[HSE06] CaLu2O2F4 [I4/mmm]: net magnetization = 0.0 Bohr magnetons per atom
[r2SCAN+rVV10] rhombohedral AlCrO3 [R3c]: net magnetization = 0.6 Bohr magnetons per atom
[PBE] cubic Cr6GeSe [Pm-3]: net magnetization = 0.0 Bohr magnetons per atom
[r2SCAN] tetragonal Ta3Mo2N2 [I4/mmm]: net magnetization = 0.0 Bohr magnetons per atom
[r2SCAN+rVV10] trigonal Zr2SnSe6 [P-31m]: net magnetization = 0.0 Bohr magnetons per atom
[r2SCAN] MgZnTiO4 [P4322]: net magnetization = 0.0 Bohr magnetons per atom
[r2SCANh] TlBO3 [C2/c]: net magnetization = 0.0 Bohr magnetons per atom
[PBE] orthorhombic Ba3Al2Ge2 [Immm]: net magnetization = 0.0 Bohr magnetons per atom
[r2SCAN] TiMn6Sn5Ge [P6mm]: net magnetization = 0.0 Bohr magnetons per atom
[r2SCAN+U] monoclinic CsKCoO3 [P21/m]: net magnetization = 0.0 Bohr magnetons per atom
[r2SCAN] orthorhombic Tl4PtS2Cl2 [Pbam]: net magnetization = 0.0 Bohr magnetons per atom
[r2SCAN] tetragonal Tb5Ga3 [I4/mcm] (remark: 4f moments left out): net magnetization = 0.0 Bohr magnetons per atom
[r2SCAN] trigonal Li3YBi2 [P-3m1]: net magnetization = 0.0 Bohr magnetons per atom
[r2SCAN] Rb2NaVO4 [Cmc21]: net magnetization = 0.0 Bohr magnetons per atom
[r2SCAN] Ge [P-6m2]: net magnetization = 0.1 Bohr magnetons per atom
[r2SCAN] hexagonal Mg5Ag [P-6m2]: net magnetization = 0.0 Bohr magnetons per atom
[r2SCAN+U] tetragonal AgNiFeF6 [P4/nmm]: net magnetization = 0.0 Bohr magnetons per atom
[r2SCAN] orthorhombic TiTaNi6 [Pmm2]: net magnetization = 0.0 Bohr magnetons per atom
[r2SCAN+rVV10] tetragonal CsMn2AsTe [I4mm]: net magnetization = 0.0 Bohr magnetons per atom
[PBE] tetragonal VNi [P4/mmm]: net magnetization = 0.0 Bohr magnetons per atom
[optB86b-vdW] KBaSb [P63/mmc]: net magnetization = 0.0 Bohr magnetons per atom
[r2SCAN+rVV10] orthorhombic Na2NiS2 [Ibam]: net magnetization = 0.0 Bohr magnetons per atom
[r2SCAN+rVV10] orthorhombic NaInTe2 [Ibam]: net magnetization = 0.0 Bohr magnetons per atom
[r2SCAN] NaBiTc2O6 [Pmc21]: net magnetization = 0.0 Bohr magnetons per atom
[r2SCAN] monoclinic LiBeH3 [C2/c]: net magnetization = 0.0 Bohr magnetons per atom
[r2SCAN+D4] triclinic PCl6 [P-1]: net magnetization = 0.0 Bohr magnetons per atom
[r2SCAN] orthorhombic ThPt2Cu [Pnma]: net magnetization = 0.0 Bohr magnetons per atom
[r2SCAN+rVV10] triclinic HBr3 [P-1]: net magnetization = 0.0 Bohr magnetons per atom
[r2SCAN] tetragonal Li3Hg [P4122]: net magnetization = 0.0 Bohr magnetons per atom
[r2SCAN] cubic ZrTiHgZn [F-43m]: net magnetization = 0.0 Bohr magnetons per atom
[r2SCANh] tetragonal LiMgP [P4/nmm]: net magnetization = 0.0 Bohr magnetons per atom
[r2SCAN] PtIn4 [I41/amd]: net magnetization = 0.0 Bohr magnetons per atom